Calculated properties

BEEF-vdW run on Ni3PtN (Pm-3m) finished: density of states within about 0.4 eV of the Fermi level = 1.473 states/eV per atom
MACE-MPA-0 (machine-learned potential) run on Ba6AlGaO10 (I-42m, #121) finished: shear modulus (Hill average) = 19.14 GPa, Young's modulus (Hill average) = 52.28 GPa, highest zone-centre vibration of the computed cell = 613.0 cm⁻¹, energy of mixing from Ba3AlO5 and Ba3GaO5 in the I4/mcm structure = 1.470 meV/atom, Poisson's ratio (Hill average) = 0.366, longitudinal speed of sound in a polycrystal = 4.029 km/s
hybrid DFT (HSE06) run on Zn2GeSiSbAs3 (P1, #1) finished: theoretical band gap = 1.03 eV
rVV10 run on N3SO2F (Cc) (remark: without LO-TO splitting) finished: highest zone-center phonon = 2163 cm⁻¹
hybrid DFT (HSE06) run on SrCdSi (P6_3/mmc, #194) finished: lowest optical phonon at the zone centre (negative if imaginary) = 70.05 cm⁻¹
TPSS run on Sc2SbSe (P4/mmm) finished: formation energy = -1.33 eV per atom
DFT (LDA) run on Ag2CdS4 (I4_1/a, #88) finished: formation energy = -0.15 eV per atom
DFT (LDA) run on RuRh2In3 (P4/mmm, #123) finished: density of states within about 0.4 eV of the Fermi level = 0.465 states/eV per atom
HISS run on CaTiPt2In (I-4m2, #119) finished: lowest optical phonon at the zone centre (negative if imaginary) = 64.99 cm⁻¹
SCAN+rVV10 run on Ta3C2 (R-3c, #167) finished: volume = 12.6 Å³ per atom
DFT (PBEsol) run on MoAu (Cmme, #67), fixed NbAu cell finished: mean distance to the nearest neighbour = 2.800 Å, mean distance from the Mo site to its 12 nearest neighbours = 2.883 Å
SOGGA run on Mg3Hf2TiZr3Pd3 (Cmm2, #35) finished: formation energy = -0.37 eV per atom